DFT results

the third intermediate in the aqueous cleavage of the In-O bond of InCl2(H2O)-OIn(OH)2(H2O) (a cluster model of In2O3) by HF2⁻, 3 further explicit waters, etchant at 1 mol/L, a path on which the metal first binds the new group; at this point: with the bond whole and a new group other than water on the metal by B3LYP-D4/C-PCM -> In-O distance (bond to the leaving group) 2.408 Å
the third transition state in the aqueous cleavage of the In-O bond of In(OH)2(H2O)-OIn(OH)2(H2O) (a cluster model of In2O3) by HF2⁻ with NH4⁺, 3 further explicit waters, etchant at 1 mol/L, its parts already together, a path on which the metal first binds the new group; at this point: In-O breaks by B3LYP-D4/C-PCM -> In-O distance (bond to the leaving group) 2.974 Å, magnitude of the imaginary frequency 104 cm-1
second transition state in the aqueous cleavage of the In-O bond of InCl2(H2O)-OIn(OH)2(H2O) (a cluster model of In2O3) by H2O2 (keeping its O-O bond), 3 further explicit waters, etchant at 1 mol/L, a path on which the metal first binds the new group; at this point: H transfer by B3LYP-D4/C-PCM -> In-O distance (bond to the leaving group) 2.175 Å, magnitude of the imaginary frequency 365 cm-1